{"compound": "MgPbCl₂Br₂", "space_group": "Cm", "method": "GLLB-SC", "direction-averaged hole mass mh (harmonic mean) [m0]": 1.132}
{"compound": "In2SiF6", "space_group": "Fm-3m", "method": "PBEsol", "calculated smallest direct gap [eV]": 3.675}
{"compound": "Ag₃CuCo₂Sn₂", "space_group": "Amm2", "system": "uniaxially strained by +1.5% along [100]", "method": "PBEsol", "cell volume per atom [Å³ per atom]": 15.7}
{"compound": "Cr₃P", "space_group": "I4̄2m", "system": "biaxially strained by -1% in the (110) plane", "method": "PET-OMat-S (machine-learned potential)", "cell volume per atom [Å³ per atom]": 11.3}
{"compound": "ordered Sb₂Se₀.₅Te₂.₅", "space_group": "C2/m", "system": "uniaxially strained by -0.5% along [100]", "method": "LDA", "energy difference ΔE with respect to the unstrained lattice [meV/atom]": 0.102, "axial stress under uniaxial loading (tensile positive) [GPa]": -0.199}
{"compound": "BaSrRu₂O₆", "space_group": "Imm2", "system": "biaxially strained by +1% in the (001) plane", "method": "SevenNet-0 (machine-learned potential)", "cell volume per atom [Å³ per atom]": 13.2}
{"compound": "alpha-MoSi₂", "experiment": "a = 3.2, c = 7.861 Å (tetragonal CaC2 type), density 6.2 g/cm³ (pore-free)", "method": "PBE", "lattice parameter a [Å]": 3.217, "lattice constant c [Å]": 7.874, "density [g/cm3]": 6.198, "⟨dNN⟩ [Å]": 2.605}
{"compound": "GaAlO3", "space_group": "I4/mcm", "method": "PBE", "remark": "without LO-TO splitting", "top zone-centre optical mode [1/cm]": 1152}